Crystal & System & Theory & Remark & Result \\
\hline
a-InGaZnO4 (cooling rate 270 K/ps) & O atom (bonded to 1 In, 1 Ga and 2 Zn; 3.09 Å from the defect) at an O vacancy (charge +2; the missing O was bonded to 3 In; nearest metals In at 2.3 Å, In at 2.5 Å, In at 2.7 Å, In at 3.2 Å and Ga at 3.5 Å) & r²SCAN & such values missed their lab check; a learned potential made the glass & ¹⁷O quadrupole coupling constant (C_Q) -3.25 MHz; η (EFG) 0.40 \\
amorphous multicomponent oxide with In, Ga and Zn cations in a mole ratio of 3:1:1 & O atom (bonded to 3 In and 1 Ga; 3.96 Å from the defect) at interstitial H (charge +1; as a hydroxyl; nearest metals Ga at 2.6 Å, In at 2.6 Å, In at 2.6 Å, In at 3.0 Å and Zn at 3.2 Å) & LAK on r²SCAN geometries & such values missed their lab check; a learned potential made the glass; the sign means little, as η is near 1 & ¹⁷O quadrupole coupling constant (C_Q) -2.54 MHz \\
amorphous In-Ga-Zn oxide (In:Ga:Zn = 1:1:2) & O atom (bonded to 1 In and 2 Ga; 2.73 Å from the defect) at an O vacancy holding one H (charge +1; as H on metal; the missing O was bonded to 1 In, 1 Ga and 2 Zn; nearest metals Zn at 1.9 Å, Ga at 1.9 Å, In at 2.2 Å, Zn at 2.4 Å and In at 3.4 Å) & LAK on r²SCAN geometries & such values missed their lab check; a learned potential made the glass & ¹⁷O quadrupole coupling constant (C_Q) 4.63 MHz \\
amorphous multicomponent oxide with In, Ga and Zn cations in a mole ratio of 2:1:1 & O atom (bonded to 2 In and 2 Ga; to 1 In and 2 Ga without the defect; 3.02 Å from the defect) at an O vacancy holding one H (charge -1; as H on metal; the missing O was bonded to 1 In, 1 Ga and 2 Zn; nearest metals In at 1.8 Å, Zn at 2.0 Å, Zn at 2.3 Å, Ga at 2.7 Å and Ga at 3.5 Å) & r²SCAN & such values missed their lab check; a learned potential made the glass; it may ionize in a larger cell; metals trap two of the electrons, and in HSE06 such forms are almost never as stable as charge +1 & ¹⁷O quadrupole coupling constant (C_Q) 3.50 MHz; η (EFG) 0.86 \\
amorphous In-Ga-Zn oxide (In:Ga:Zn = 1:3:6) & O atom (bonded to 1 Ga and 2 Zn; to 1 Ga and 3 Zn without the defect; 2.60 Å from the defect) at interstitial H (charge +1; as a hydroxyl; nearest metals Zn at 2.4 Å, Zn at 2.5 Å, Zn at 2.6 Å, Zn at 2.8 Å and Zn at 2.9 Å) & r²SCAN & such values missed their lab check; a learned potential made the glass; includes a lasting rearrangement of the glass & ¹⁷O quadrupole coupling constant (C_Q) 5.26 MHz; η (EFG) 0.58 \\
In2O3 (amorphous) & O atom (bonded to 4 In; 3.69 Å from the defect) at interstitial H (charge -1; as H on metal; nearest metals In at 1.8 Å, In at 2.0 Å, In at 2.2 Å, In at 3.0 Å and In at 3.4 Å) & HSE06 on r²SCAN geometries & such values missed their lab check; a learned potential made the glass; usually not the lowest form at this charge; includes a lasting rearrangement of the glass & ¹⁷O quadrupole coupling constant (C_Q) 1.46 MHz \\
amorphous multicomponent oxide with In, Ga and Zn cations in a mole ratio of 2:1:3 & O atom (bonded to 2 In and 1 Ga; 2.50 Å from the defect) at an O vacancy (charge 0; the missing O was bonded to 1 In, 1 Ga and 2 Zn; nearest metals Ga at 1.7 Å, In at 1.9 Å, Zn at 2.0 Å, Zn at 2.6 Å and Ga at 2.8 Å) & r²SCAN & such values missed their lab check; a learned potential made the glass; it may ionize in a larger cell & ¹⁷O quadrupole coupling constant (C_Q) -5.87 MHz; η (EFG) 0.82 \\
amorphous In-Ga-Zn oxide (In:Ga:Zn = 3:1:2) & O atom (of a hydroxyl; neighbours Zn at 2.01 Å (which has 4 O), Ga at 2.04 Å (5 O), Zn at 2.23 Å (5 O); H at 0.987 Å; 0.99 Å from the defect) at interstitial H (charge +1; as a hydroxyl; nearest metals In at 2.5 Å, Zn at 2.5 Å, Zn at 2.5 Å, Ga at 2.7 Å and Ga at 3.0 Å) & LAK on r²SCAN geometries & such values missed their lab check; a learned potential made the glass & ¹⁷O quadrupole coupling constant (C_Q) -5.09 MHz; η (EFG) 0.59 \\
amorphous multicomponent oxide with In, Ga and Zn cations in a mole ratio of 4:1:1 & O atom (bonded to 2 In and 1 Ga; 3.09 Å from the defect) at an O vacancy holding two H (charge +2; as one H on metal and a hydroxyl; the missing O was bonded to 2 In, 1 Ga and 1 Zn; nearest metals In at 1.6 Å, Ga at 2.4 Å, In at 2.5 Å, Zn at 2.8 Å and In at 3.7 Å) & r²SCAN & such values missed their lab check; a learned potential made the glass & ¹⁷O quadrupole coupling constant (C_Q) 5.26 MHz; η (EFG) 0.21 \\
amorphous In-Ga-Zn oxide (In:Ga:Zn = 5:1:3) & O atom (bonded to 2 In and 2 Zn; 3.57 Å from the defect) at interstitial H (charge -1; as a hydroxyl; nearest metals Ga at 2.4 Å, Ga at 2.6 Å, Zn at 2.6 Å, In at 2.7 Å and In at 2.8 Å) & r²SCAN & such values missed their lab check; a learned potential made the glass; it may ionize in a larger cell; metals trap two of the electrons, and in HSE06 such forms are almost never as stable as charge +1; includes a lasting rearrangement of the glass & ¹⁷O quadrupole coupling constant (C_Q) 2.59 MHz; η (EFG) 0.73 \\
amorphous multicomponent oxide with In, Ga and Zn cations in a mole ratio of 3:2:1 & O atom (bonded to 3 In and 1 Ga; 3.27 Å from the defect) at interstitial H (charge -1; as H on metal; nearest metals Ga at 1.6 Å, In at 2.5 Å, In at 2.7 Å, Ga at 3.2 Å and Ga at 3.3 Å) & LAK on r²SCAN geometries & such values missed their lab check; a learned potential made the glass; usually not the lowest form at this charge; includes a lasting rearrangement of the glass; the sign means little, as η is near 1 & ¹⁷O quadrupole coupling constant (C_Q) -1.91 MHz \\
amorphous multicomponent oxide with In, Ga and Zn cations in a mole ratio of 5:1:6 & O atom (bonded to 2 In and 1 Zn at 1.90 to 2.16 Å), non-defective cell, melt-quench realization 3 & HSE06 on r²SCAN geometries & such values missed their lab check; a learned potential made the glass & ¹⁷O quadrupole coupling constant (C_Q) 4.72 MHz \\
amorphous In-Ga-Zn oxide (In:Ga:Zn = 10:1:1) & O atom (bonded to 4 In at 2.09 to 2.27 Å), defect-free, quenched sample 4 & r²SCAN with semicore states & such values missed their lab check; a learned potential made the glass & ¹⁷O quadrupole coupling constant (C_Q) -1.69 MHz \\
a-InZnO (In:Zn = 1:3) & O atom (bonded to 2 In and 1 Zn; to 2 In and 2 Zn without the defect; 2.54 Å from the defect) at an O vacancy holding one H (charge +1; as H on metal; the missing O was bonded to 2 In and 2 Zn; nearest metals Zn at 1.8 Å, Zn at 2.3 Å, In at 2.5 Å, In at 2.6 Å and Zn at 2.8 Å) & r²SCAN & such values missed their lab check; a learned potential made the glass & ¹⁷O quadrupole coupling constant (C_Q) 4.69 MHz; η (EFG) 0.45 \\
a-GaZnO (Ga:Zn = 2:1) & O atom (bonded to 1 Ga and 3 Zn; 3.32 Å from the defect) at an O vacancy (charge 0; the missing O was bonded to 1 Ga and 2 Zn; nearest metals Zn at 1.3 Å, Ga at 1.8 Å, Zn at 2.8 Å, Ga at 3.0 Å and Zn at 3.1 Å) & r²SCAN & such values missed their lab check; a learned potential made the glass; includes a lasting rearrangement of the glass & ¹⁷O quadrupole coupling constant (C_Q) 1.49 MHz; η (EFG) 0.56 \\
amorphous Ga2O3 & O atom (bonded to 3 Ga; 2.99 Å from the defect) at interstitial H (charge +1; as a hydroxyl; nearest metals Ga at 2.4 Å, Ga at 2.5 Å, Ga at 2.7 Å, Ga at 3.1 Å and Ga at 3.3 Å) & r²SCAN & such values missed their lab check; a learned potential made the glass; includes a lasting rearrangement of the glass & ¹⁷O quadrupole coupling constant (C_Q) 5.95 MHz; η (EFG) 0.63 \\
a-InGaO (In:Ga = 3:1) & O atom (bonded to 3 In and 1 Ga; 2.78 Å from the defect) at an O vacancy (charge +2; the missing O was bonded to 4 In; nearest metals In at 2.0 Å, In at 2.2 Å, In at 2.3 Å, In at 3.0 Å and Ga at 3.2 Å) & LAK on r²SCAN geometries & such values missed their lab check; a learned potential made the glass & ¹⁷O quadrupole coupling constant (C_Q) 4.15 MHz \\
amorphous In-Zn oxide (In:Zn = 1:2) & O atom (bonded to 3 In and 1 Zn; 2.63 Å from the defect) at interstitial H (charge +1; as a hydroxyl; nearest metals Zn at 2.5 Å, In at 2.5 Å, In at 2.7 Å, In at 2.7 Å and In at 2.8 Å) & r²SCAN & such values missed their lab check; a learned potential made the glass; the sign means little, as η is near 1 & ¹⁷O quadrupole coupling constant (C_Q) -2.30 MHz; η (EFG) 0.91 \\
amorphous multicomponent oxide with In, Ga and Zn cations in a mole ratio of 4:2:3 & O atom (bonded to 1 In, 1 Ga and 2 Zn; 3.60 Å from the defect) at interstitial H (charge -1; as a hydroxyl; nearest metals In at 2.4 Å, In at 2.5 Å, Ga at 2.9 Å, Ga at 2.9 Å and In at 3.1 Å) & HSE06 on r²SCAN geometries & such values missed their lab check; a learned potential made the glass; it may ionize in a larger cell; metals trap two of the electrons, and in HSE06 such forms are almost never as stable as charge +1; includes a lasting rearrangement of the glass & ¹⁷O quadrupole coupling constant (C_Q) -2.74 MHz \\
amorphous In-Ga-Zn oxide (In:Ga:Zn = 1:1:4) & O atom (bonded to 1 Ga and 2 Zn; 3.79 Å from the defect) at interstitial H (charge -1; as a hydroxyl; nearest metals Zn at 2.4 Å, Zn at 2.5 Å, Ga at 2.5 Å, Ga at 2.8 Å and In at 3.2 Å) & r²SCAN & such values missed their lab check; a learned potential made the glass; it may ionize in a larger cell; metals trap two of the electrons, and in HSE06 such forms are almost never as stable as charge +1; includes a lasting rearrangement of the glass & ¹⁷O quadrupole coupling constant (C_Q) -4.01 MHz; η (EFG) 0.82 \\
amorphous multicomponent oxide with In, Ga and Zn cations in a mole ratio of 2:2:1 & O atom (bonded to 1 In and 2 Ga; 2.80 Å from the defect) at interstitial H (charge -1; as a hydroxyl; nearest metals Ga at 2.4 Å, In at 2.6 Å, In at 2.6 Å, In at 2.6 Å and In at 2.9 Å) & HSE06 on r²SCAN geometries & such values missed their lab check; a learned potential made the glass; it may ionize in a larger cell; metals trap two of the electrons, and in HSE06 such forms are almost never as stable as charge +1 & ¹⁷O quadrupole coupling constant (C_Q) 4.98 MHz \\
amorphous In-Ga oxide (In:Ga = 1:1) & O atom (bonded to 1 In and 2 Ga; to 2 In and 2 Ga without the defect; 2.35 Å from the defect) at an O vacancy (charge +2; the missing O was bonded to 3 In and 1 Ga; nearest metals In at 2.2 Å, Ga at 2.3 Å, In at 2.5 Å, In at 2.6 Å and Ga at 3.8 Å) & r²SCAN & such values missed their lab check; a learned potential made the glass & ¹⁷O quadrupole coupling constant (C_Q) 4.18 MHz; η (EFG) 0.76 \\
amorphous Ga-Zn oxide (Ga:Zn = 1:1) & O atom (bonded to 2 Ga and 1 Zn; to 2 Ga without the defect; 3.07 Å from the defect) at interstitial H (charge -1; as H on metal; nearest metals Zn at 1.6 Å, Ga at 2.6 Å, Zn at 2.6 Å, Zn at 3.0 Å and Ga at 3.1 Å) & LAK on r²SCAN geometries & such values missed their lab check; a learned potential made the glass; usually not the lowest form at this charge; the sign means little, as η is near 1 & ¹⁷O quadrupole coupling constant (C_Q) 4.60 MHz \\